DFT results

As measured, unstrained HfSiO4 (amorphous) has a band gap of 6.0 eV. With WC, we obtain for HfSiO<sub>4</sub> (Cmmm) (-3% biaxial strain in (001), no Poisson relaxation) a computed band gap of 1.95 eV.